Calculated properties

[HSE06 on r2SCAN+rVV10 geometries] Al impurity replacing Hf at the 180° DW on (010) in the polar o-phase (Pca2_1) of Hf0.5Zr0.5O2, with the tetragonal pattern kept and the polar layers in register, cations ordered in planes that alternate along c, at -2% biaxial strain across the polar axis, charge -1, defect at (0, 0, 0) of the non-polar parent's cell, one defect per 53 Å² of wall, wall moving with oxygen staying in its cation tetrahedron (remark: not checked against measurements): domain-wall motion barrier without the defect, for the same wall area = 0.098 eV
[r2SCAN+rVV10] defect associate of a vacant Ga site and O replacing N at the 180° (10-10) domain boundary in wurtzite-type GaN, the zigzag inversion boundary IDB*, charge -2, defect at (0.333, 0.667, 0) and (0.333, 0.667, -0.5) of the non-polar parent's cell, one defect per 99 Å² of wall, wall moving held flat (remark: not checked against measurements): domain-wall motion barrier without the defect, for the same wall area = 3.439 eV
[HSE06 on r2SCAN+rVV10 geometries] a proton bound to O at the 180° domain wall on (010) in polar orthorhombic (Pca21) HfO2, with the tetragonal pattern reversed and the polar layers in register, which is locally Pbca, charge +1, defect at (0.25, 0.25, 0.25) of the non-polar parent's cell, 4-fold O site, one defect per 53 Å² of wall, wall moving with oxygen staying in its cation tetrahedron (remark: not checked against measurements): domain-wall motion barrier without the defect, for the same wall area = 1.934 eV
[HSE06 on r2SCAN+rVV10 geometries] Sr impurity replacing Hf at the 180° DW on (010) in the polar o-phase (Pca2_1) of Hf0.5Zr0.5O2, with the tetragonal pattern reversed and the polar layers in register, which is locally Pbca, cations ordered in planes that alternate along c, charge -2, defect at (0, 0, 0) of the non-polar parent's cell, one defect per 53 Å² of wall, wall moving with oxygen crossing the cation plane (remark: not checked against measurements): domain-wall motion barrier without the defect, for the same wall area = 0.849 eV
[LDA on r2SCAN+rVV10 geometries] Gd impurity replacing Hf at the 180° DW on (100) in the polar o-phase (Pca2_1) of HfO2, with the tetragonal pattern kept and the polar layers in register, charge -1, defect at (0.5, 0, 0.5) of the non-polar parent's cell, one defect per 51 Å² of wall, wall moving with oxygen staying in its cation tetrahedron (remark: not checked against measurements; depends on the cell's width): domain-wall motion barrier without the defect, for the same wall area = 0.316 eV
[r2SCAN+rVV10] O-site vacancy at the (100)-plane 180° domain wall in Pca2₁ orthorhombic HfO2, with the tetragonal pattern kept and the polar layers in register, charge +2, defect at (0.25, 0.25, 0.25) of the non-polar parent's cell, 4-fold O site, one defect per 51 Å² of wall, wall moving with oxygen staying in its cation tetrahedron (remark: not checked against measurements; depends on the cell's width): domain-wall motion barrier without the defect, for the same wall area = 0.308 eV
[r2SCAN+rVV10] polar orthorhombic Pca2₁ ZrO2 with Al on an Zr site paired with a vacant O site at the 180° domain wall on (010), with the tetragonal pattern reversed and the polar layers in register, which is locally Pbca, charge +1, defect at (0, 0, 0) and (0.25, -0.25, -0.25) of the non-polar parent's cell, 3-fold O site, one defect per 54 Å² of wall, wall moving with oxygen crossing the cation plane (remark: not checked against measurements): domain-wall motion barrier without the defect, for the same wall area = 0.656 eV
[LDA on r2SCAN+rVV10 geometries] vacancy of O at the 180° domain wall on (11-20) in R3c LiNbO3, the Y wall, charge +2, defect at (0.25, 0.625, 0.875) of the non-polar parent's rhombohedral cell, one defect per 82 Å² of wall (remark: not checked against measurements): domain-wall motion barrier without the defect, for the same wall area = 0.141 eV
[r2SCAN+rVV10] a proton bound to O at the 180° domain wall on (010) in polar orthorhombic (Pca21) ZrO2, with the tetragonal pattern kept and the polar layers in register, charge +1, defect at (0.25, 0.25, 0.25) of the non-polar parent's cell, 4-fold O site, one defect per 54 Å² of wall, wall moving with oxygen staying in its cation tetrahedron (remark: not checked against measurements): domain-wall motion barrier without the defect, for the same wall area = 0.096 eV
[r2SCAN on r2SCAN+rVV10 geometries] polar orthorhombic Pca2₁ HfO2 with La on an Hf site paired with a vacant O site at the 180° domain wall on (010), with the tetragonal pattern reversed and the polar layers in register, which is locally Pbca, charge +1, defect at (0, 0, 0) and (0.25, -0.25, -0.25) of the non-polar parent's cell, 3-fold O site, one defect per 53 Å² of wall, wall moving with oxygen staying in its cation tetrahedron (remark: not checked against measurements): domain-wall motion barrier without the defect, for the same wall area = 2.063 eV
[r2SCAN on r2SCAN+rVV10 geometries] polar orthorhombic Pca2₁ Hf0.5Zr0.5O2 with Y on an Hf site paired with a vacant O site at the 180° domain wall on (010), with the tetragonal pattern reversed and the polar layers in register, which is locally Pbca, cations ordered in planes that alternate along c, charge +1, defect at (0, 0, 0) and (-0.25, -0.25, -0.25) of the non-polar parent's cell, 3-fold O site, one defect per 53 Å² of wall, wall moving with oxygen crossing the cation plane (remark: not checked against measurements): domain-wall motion barrier without the defect, for the same wall area = 0.774 eV